1. Fm-3m Pd(100) on P21/m PbTi3O7(001), fit 4: r2SCAN+rVV10 with HSE06 band edges (remark: this method failed a lab check: a barrier's change between two metals on one substrate) electron barrier height 1.29 eV, hole barrier height 2.00 eV
2. NbN(100) (Fm-3m) deposited on GaSb(100) (F-43m): r2SCAN+rVV10 with HSE06 band edges (remark: this method failed a lab check: a barrier's change between two metals on one substrate) electron barrier height 0.709 eV, hole barrier height -0.0944 eV
3. Si(100)/CoSi2 interface, with B segregated at the interface: r2SCAN with HSE06 band edges (remark: this method failed a lab check: a barrier's change on adding atoms) electron barrier height 0.731 eV, hole barrier height 0.388 eV
4. P6/mmm YSi2(10-10) on P63/mmc BaAgSb(0001), fit 2: r2SCAN+rVV10 with HSE06 band edges (remark: this method failed a lab check: a barrier's change between two metals on one substrate) electron barrier height 0.822 eV, hole barrier height -0.467 eV
5. Pt(110) (Fm-3m) deposited on GaN(11-20) (P63mc), coincidence cell 2: r2SCAN+rVV10 with HSE06 band edges (remark: this method failed a lab check: a barrier's change between two metals on one substrate) electron barrier height 1.46 eV, hole barrier height 1.74 eV [experiment: Pt on GaN: Schottky barrier for electrons = 0.81 eV (film, 1e+18 carriers per cm³, effective barrier, n+ GaN, conventional HCl/buffered HF clean, interfacial native oxide, forward I-V), Schottky barrier for holes = 1.4 eV (chemically cleaned, air-exposed surface, SXPS)]
6. In2AsP(110)/Ta interface: r2SCAN with HSE06 band edges (remark: this method failed a lab check: a barrier's change between two contacts on one III–V crystal; this method failed a lab check: a barrier's change between two nitrides or other such compounds on Si or Ge) electron barrier height 0.133 eV, hole barrier height 0.618 eV
7. Pt(111) coating on Hf-ended SrHfO3(010) (orthorhombic perovskite type): r2SCAN+rVV10 with HSE06 band edges electron barrier height 3.49 eV
8. Cu(110) (Fm-3m) deposited on HfZrO4(001) (P-1) [baddeleyite (001)], coincidence cell 2: r2SCAN+rVV10 with HSE06 band edges (remark: this method failed a lab check: a barrier's change between two metals on one substrate) electron barrier height 1.30 eV, hole barrier height 4.07 eV